Within optB88-vdW//rev-vdW-DF2, the reaction Cu(acac)2* + H* → Cu(acac)* + Hacac* on Al/Cu-terminated η2-CuAl(001) (axes b < c < a) (Hacac: acetylacetone (enol), acac: acetylacetonate) (remark: this method puts whole depositions too far uphill) is found to have a reaction energy at infinite separation of the adsorbed species of -0.91 eV.